Calculations on the rubidium tin phosphide Rb2SnP2 (Ibam, #72) with r²SCAN yield a theoretical density of 3.41 g/cm³, an E_compound − E_competing phases of 8 meV/atom and a cohesive energy E_c of 2.79 eV per atom.
With HSEsol, we obtain for the yttrium scandium indium telluride Y7ScIn8Te16 (R-3m, #166) a theoretical density of 5.85 g/cm³ and an E_compound − E_competing phases of 27 meV/atom.